At the harmonic transition-state theory on RPBE//rev-vdW-DF2 level, the reaction IrCp(CO)* → Ir(CO)* + (Cp)* on Ir(100) (remark: an adsorbate's ring lies on the surface, and has nearly left its metal) shows a base-10 logarithm of the forward reaction rate constant in s⁻¹ at 200 °C of 4.2, a base-10 logarithm of the forward reaction rate constant in s⁻¹ at 300 °C of 5.9 and a base-10 logarithm of the forward reaction rate constant in s⁻¹ at 400 °C of 7.1.

According to harmonic transition-state theory on optB88-vdW//rev-vdW-DF2, the reaction Rh(EtCp)(chd)* → Rh(EtCp)* + chd* on Rh(211) precovered with 7.9 O per nm² (1.78 nm² cell, chd: 1,3-cyclohexadiene) (remark: the same calculation in rev-vdW-DF2 missed its lab check on clean surfaces' barriers; the layer rearranges into a higher form than its reference, and a lower one may exist; an adsorbate's ring lies on the surface, and has nearly left its metal; may be too fast, as any rise to the separated fragments isn't counted) has a base-10 logarithm of the forward reaction rate constant in s⁻¹ at 200 °C of 12.7, a base-10 logarithm of the forward reaction rate constant in s⁻¹ at 300 °C of 12.8 and a base-10 logarithm of the forward reaction rate constant in s⁻¹ at 400 °C of 12.9.

At the harmonic transition-state theory on rev-vdW-DF2 level, the reaction Ru(C2H5)Cp(CO)2* → Ru(C2H5)Cp(CO)* + CO* on Ru(10-15) precovered with 4.1 C2H5 per nm² (simulation cell of 1.69 nm² in the surface plane) (remark: this method missed its lab check on clean surfaces' barriers; may be too fast, as any rise to the separated fragments isn't counted) shows a base-10 logarithm of the forward reaction rate constant in s⁻¹ at 200 °C of 10.6, a base-10 logarithm of the forward reaction rate constant in s⁻¹ at 300 °C of 11.0 and a base-10 logarithm of the forward reaction rate constant in s⁻¹ at 400 °C of 11.4.

According to harmonic transition-state theory on rev-vdW-DF2, transfer of the acac ligand from Mo(acac)* to O*, forming Mo* and CH3C(O)2CHC(CH3)O* on molybdenum (111) (acac: acetylacetonate) (remark: this method missed its lab check on barriers; the saddle is only one stage's, and another may be higher; DFT didn't follow the whole path) has a log10 of the site-normalized forward rate constant in s⁻¹ at unit coverages, 200 °C of -6.3, a log10 of the site-normalized forward rate constant in s⁻¹ at unit coverages, 300 °C of -3.1, a log10 of the site-normalized forward rate constant in s⁻¹ at unit coverages, 400 °C of -0.8 and a lg(k_rev/s⁻¹) at 300 °C, site-normalised, unit coverages of 3.7.

At the harmonic transition-state theory on optB88-vdW//rev-vdW-DF2 level, the reaction C2H5* → CH3CH* + H* on Al/Cu-terminated θ-CuAl2(101) (remark: the same calculation in rev-vdW-DF2 missed its lab check on barriers) shows a base-10 logarithm of the forward reaction rate constant in s⁻¹ at 200 °C of -0.3, a base-10 logarithm of the forward reaction rate constant in s⁻¹ at 300 °C of 2.0, a base-10 logarithm of the forward reaction rate constant in s⁻¹ at 400 °C of 3.6 and a lg(k_rev/s⁻¹) at 300 °C, site-normalised, unit coverages of 6.6.

At the harmonic transition-state theory on optB88-vdW//rev-vdW-DF2 level, the surface step Al(CH3CH(CH2)CH3)2(a) → Al(CH3CH(CH2)CH3)(a) + CH3CH(CH2)CH3(a) over the Al-terminated (100) surface of NiAl (remark: the same calculation in rev-vdW-DF2 missed its lab check on barriers; the saddle has no imaginary mode on a rigid slab; the barrier may be too low, as DFT didn't follow the whole path) shows a base-10 logarithm of the forward reaction rate constant in s⁻¹ at 200 °C of 11.1, a base-10 logarithm of the forward reaction rate constant in s⁻¹ at 300 °C of 11.4, a base-10 logarithm of the forward reaction rate constant in s⁻¹ at 400 °C of 11.6 and a lg(k_rev/s⁻¹) at 300 °C, site-normalised, unit coverages of 3.6.

At the harmonic transition-state theory on r2SCAN+rVV10//rev-vdW-DF2 level, CH3CH(a) → CH3(a) + CH(a), CoSi2(110), Co/Si termination (remark: the same calculation in rev-vdW-DF2 missed its lab check on barriers) shows a base-10 logarithm of the forward reaction rate constant in s⁻¹ at 200 °C of -9.7, a base-10 logarithm of the forward reaction rate constant in s⁻¹ at 300 °C of -5.7, a base-10 logarithm of the forward reaction rate constant in s⁻¹ at 400 °C of -2.9 and a lg(k_rev/s⁻¹) at 300 °C, site-normalised, unit coverages of -5.8.